[GGA-PBEsol] TlCdSbCl6 [P312, no. 149]: Debye temperature ΘD from the average sound velocity = 128.2 K
[optB88-vdW] intermetallic ScRhIr2 [P4/mmm, no. 123]: Debye temperature ΘD from the average sound velocity = 368.6 K
[GGA-PBEsol] intermetallic Co2CuAl3 [Cmmm, no. 65]: Debye temperature ΘD from the average sound velocity = 423.4 K
[SevenNet-0 (machine-learned potential)] intermetallic CuAuMg6Zn4 [Imm2, no. 44]: Debye temperature ΘD from the average sound velocity = 180.4 K
[GGA-PBEsol] monoclinic BaCO3: Debye temperature ΘD from the average sound velocity = 302.0 K
[GGA-PBEsol] intermetallic BaLa2Ag [P4mm, no. 99]: Debye temperature ΘD from the average sound velocity = 152.9 K
[MACE-MPA-0 (machine-learned potential)] barium gallium oxide BaGa2O4 [Ama2, no. 40]: Debye temperature ΘD from the average sound velocity = 338.8 K
[PET-OMAD-S (machine-learned potential)] Nb5Zn [Cmmm]: Debye temperature ΘD from the average sound velocity = 282.0 K
[HSE] Sr3AsClBr2 [P4/mmm, no. 123]: Debye temperature ΘD from the average sound velocity = 239.6 K
[GGA-PBEsol] Zn5STe4 [R3m]: Debye temperature ΘD from the average sound velocity = 237.7 K
[SevenNet-l3i5 (machine-learned potential)] gadolinium indium oxide Gd3InO [P-4m2, no. 115]: Debye temperature ΘD from the average sound velocity = 232.3 K
[GGA-PBEsol] TiSi2C3 [Imm2, no. 44]: Debye temperature ΘD from the average sound velocity = 731.6 K
[GGA-PBEsol] NbNS [Immm, no. 71]: Debye temperature ΘD from the average sound velocity = 519.2 K
[HSE] barium yttrium zirconium oxide Ba2YZrO6 [C2/m, no. 12]: Debye temperature ΘD from the average sound velocity = 416.2 K
[HSE] intermetallic ZrHf2Ru [P4mm, no. 99]: Debye temperature ΘD from the average sound velocity = 307.9 K
[GGA-PBEsol] RbNbS2 [P-6m2]: Debye temperature ΘD from the average sound velocity = 376.5 K